{"formula": "molybdenum disilicide", "sg": "I4/mmm", "case": "V_Mo-V_Si divacancy", "xc": "r2SCAN meta-GGA", "remark": "not checked against measurements; a lower path may exist; uses lower magnetic states in which it wasn't relaxed", "migration volume along c [Å^3]": 1.4, "harmonic TST attempt frequency (Vineyard) for hops along c [THz]": 1100, "magnitude of the imaginary frequency at the saddle point along c [THz]": 4.5}